Computed values

Crystal; Symmetry; System; Functional; Remark; Transverse strain along [1-10] at 9.4% tensile strain [%]; Transverse strain along [1-10] at 10% tensile strain [%]; Transverse strain along [1-10] at 12.5% tensile strain [%]; Transverse strain along [1-10] at 15% tensile strain [%]; Transverse strain along [1-10] at 17.5% tensile strain [%]; Transverse strain along [1-10] at 20% tensile strain [%]
tantalum; Im-3m; under a constant hydrostatic pressure of 4 GPa, in tension along [111], other stresses relaxed, stress and strain counted from the hydrostatic state; r2SCAN; the structure may change to another form before the highest stress; -3.2; -3.4; -4.2; -4.8; -5.3; -5.8